Formula  System  Functional  Remark  In–Cl bond length [Å]  d(In–Ta_surf) [Å]  z − z(top heavy atom of the adsorbate-free surface) [Å]
distorted, bare (100) slab of cubic TaN  In atom (in Cl2In; bonded to 2 Cl, and to Ta of the surface) of reacted InCl3 (split into Cl2In (on Ta) and Cl (on Ta)), coverage 0.65 per nm²  r²SCAN+rVV10  the thin slab distorts; the surface is metastable, as it has a lower form; other products may be lower  2.80  3.13  2.3